DFT results

compound  space group  case  method  remark  CBM depth below vacuum [eV]  experimental value
ZrSe2Cl2  -  F substituting for Cl in a sheet, 25% F  hybrid DFT (HSE06)  doubtful  4.0  -
Ga$_5$As$_3$Sb$_2$ (1 0 0)  No. 119  film 4.1 angstroms in thickness  HISS  -  3.6  -
BiAlO$_3$ (0 0 1)  No. 54  film 14.7 angstroms in thickness  HISS+SOC  -  3.6  -
GaAl$_4$N$_5$ (1 0 0)  No. 82  film 7.0 angstroms in thickness  rSCAN  -  5.2  -
CdS (11$\bar{2}$0)  No. 160  film 4.1 angstroms in thickness  GAM  -  3.7  CdS (P63mc): electron affinity = 4.5 eV (n-type)
CdZnS$_2$ (1 1 0)  No. 122  film 7.9 angstroms in thickness  hybrid DFT (HSE06)  -  3.6  -
Li$_2$Ba$_2$PSb (11$\bar{2}$0)  No. 187  film 9.4 angstroms in thickness  DFT (LDA)  -  2.4  -
BaPo  Fm-3m  (110) surface, 7.5 Å film  DFT (r2SCAN)  -  2.6  -